Simulation summary

Task: estimate the r2SCAN result for CaMg5As4 (space group P-3m1) (+1% biaxial strain in the (0001) plane).
Answer: volume per atom 23 Å³/atom

Q: What does PET-OMAD-S (machine-learned potential) give for Mg2Sc2Pd3Pt9 (space group Cm) (Cm order with 42% unlike pairs)?
A: The G_Hill is 80.09 GPa, the Hill-averaged Young's modulus is 211.7 GPa, the energy relative to the I4/mmm ordering is 2.797 meV/atom, the ν (Hill average) is 0.321, the longitudinal wave speed cL in a polycrystal is 4.479 km/s and the aggregate shear-wave velocity VS is 2.298 km/s.

Task: estimate the MACE-MPA-0 (machine-learned potential) result for Hf2S (space group No. 194) (-0.8% uniaxial strain along [1-100]).
Answer: volume per atom 20 Å³/atom

Q: What does HSE06 give for MgPb2Hg2Te5 (space group No. 44)?
A: The calculated Eg is 1.0 eV.

Q: What does r²SCAN+rVV10 give for SbBPAs (space group No. 160)?
A: The volume per atom is 19 Å³/atom.

Q: What does PET-OMat-S (machine-learned potential) give for ScTiPd6 (space group No. 123)?
A: The bulk modulus B0 is 157 GPa.

Q: What does MACE-MPA-0 (machine-learned potential) give for FeZn2Al3Ga3 (space group P-62m)?
A: The E_form is -0.1 eV atom⁻¹.

Q: What does PBEsol give for theta-Al2O3 (space group C2/m) (+1.2% uniaxial strain along [100])?
A: The me* is 0.37 m_0.

Q: What does PBEsol give for TiO2 (space group I41/a) (on the lattice of NbO2)?
A: The directional harmonic mean hole mass ⟨1/mh*⟩⁻¹ is 2.055 m_0 and the maximum zone-centre phonon frequency ω_max of the modelled cell is 757.2 cm⁻¹.
When unstrained TiO2 (anatase, I41/amd) is measured, the hole mass is 0.8 m_e.

Q: What does r2SCAN give for Ti6W5Al (space group Immm) (+3% uniaxial strain along [100])?
A: The volume per atom is 16 Å³/atom.

Task: estimate the PET-OMAD-S (machine-learned potential) result for InPbSb (space group No. 186) (+3% biaxial strain in the (0001) plane, other dimensions held).
Answer: energy difference ΔE with respect to the unstrained lattice 11.71 meV/atom and mean in-plane stress (negative in compression) 1.924 GPa

Q: What does PBEsol give for ordered In0.25Al0.75P0.75Sb0.25 (space group No. 25) (+1% uniaxial strain along [001])?
A: The calculated Eg is 0.8 eV.

Task: estimate the PBEsol result for Ba2HgAsBi (space group Cmc21).
Answer: volume per atom 35 Å³/atom

Q: What does PBEsol give for AgTaNbSb3 (space group No. 24)?
A: The E_form is -0.1 eV atom⁻¹.

Q: What does PBEsol give for Fe3Co3Cu4 (space group No. 156)?
A: The volume per atom is 11 Å³/atom.

Q: What does r²SCAN+rVV10 give for Ba2MnAl2O6 (space group No. 166)?
A: The magnetic moment is 0.5 Bohr magnetons per atom.

Task: estimate the vdW-DF-cx result for Ni3AuSn2 (space group No. 191) (P6/mmm order with 33% unlike pairs) (remark: doubtful: it includes the strain energy of another functional's geometry).
Answer: E_form -0.1 eV atom⁻¹

Q: What does LDA give for TiNb2Si2 (space group No. 127)?
A: The density of states within about 0.2 eV of the Fermi energy is 0.298 states/eV per atom.

Q: What does PET-MAD-S 1.6 (machine-learned potential) give for ordered BaZr0.75Ti0.25O3 (space group No. 123) (at 8 GPa)?
A: The volume per atom is 14 Å³/atom.

Q: What does SevenNet-l3i5 (machine-learned potential) give for ordered NaBa0.5Sr0.5BO3 (space group No. 12) (C2/m order with 40% unlike pairs)?
A: The energy relative to the Cm ordering is -1.142 meV/atom.

Q: What does r2SCAN give for Nb4Au (space group Fmmm) (+1.2% uniaxial strain along [001])?
A: The length of lattice vector a is 3.418 Å, the lattice parameter b is 4.392 Å, the cell length c is 23.71 Å, the ρ is 10.61 g/cm³, the nearest-neighbor distance averaged over all atoms is 2.782 Å and the distance from gold to the closest atom in its first coordination shell is 2.782 Å.

Task: estimate the MACE-MPA-0+D3(BJ) (machine-learned potential) result for HfTi2S6 (space group P-31m).
Answer: E_form -1.5 eV atom⁻¹

Task: estimate the r2SCAN result for Ti4CN (space group Cmmm) (on the lattice of Hf4CN).
Answer: density of states within about 0.2 eV of the Fermi energy 0.679 states/eV per atom

Task: estimate the r2SCAN result for Ti4AuAsP2 (space group P-6m2).
Answer: E_form -1.0 eV atom⁻¹

Task: estimate the HSE06 result for Pd4SnSb (space group No. 99) (remark: without LO-TO splitting).
Answer: top zone-centre optical mode 205 cm⁻¹

Q: What does HSE06 give for Pt6Ag2Zn (space group No. 69) (+3.6% biaxial strain in the (001) plane, other dimensions held)?
A: The density of states within about 0.2 eV of the Fermi energy is 0.553 states/eV per atom, the energy difference ΔE with respect to the unstrained lattice is 49.91 meV/atom and the mean in-plane stress (negative in compression) is 12.86 GPa.

Q: What does rev-vdW-DF2 give for MoSn3Se8 (space group No. 156) (on the lattice of MoSn3S8) (remark: doubtful)?
A: The density of states within about 0.4 eV of the Fermi energy is 0.299 states/eV per atom.

Task: estimate the LDA result for Np2Pt2In (space group P4/mbm) (remark: not the ground state).
Answer: E_form -0.2 eV atom⁻¹

Q: What does MS1 give for Zr3MoC4 (space group No. 139)?
A: The volume per atom is 12 Å³/atom.

Task: estimate the PBEsol result for ScPt2Ga (space group No. 63).
Answer: density of states within about 0.2 eV of the Fermi energy 0.452 states/eV per atom

Q: What does rev-vdW-DF2 give for NbPt4S6Se4 (space group No. 156)?
A: The volume per atom is 20 Å³/atom.

Q: What does r2SCAN give for HfAl2F8 (space group C2/m) (remark: doubtful)?
A: The me* is 8.73 m_0.